## bare TiN(100) versus amorphous Si3N4 with 4.3 NH2 and 4.3 NH per nm², initial uptake of RuO4 after the inhibitor bis(dimethylamino)dimethylsilane (100 Pa; a layer with a one-molecule gap in each cell wherever it stays), precursor at 10 Pa
transition-state theory on optB88-vdW//r2SCAN+rVV10 (no better than guessing on published processes) results
remark: r2SCAN+rVV10 missed its lab check on sticking probabilities; first steps on ideal surfaces, not a film's selectivity; one patch of a glass that a learned potential made; the slab has a lower form; this approach missed its lab check on selectivity; uptake on TiN(100) is rough
decimal log of the ratio of uptake rates on TiN(100) and on Si3N4 at 150 °C: 7.9
decimal log of the ratio of uptake rates on TiN(100) and on Si3N4 at 250 °C: 7.3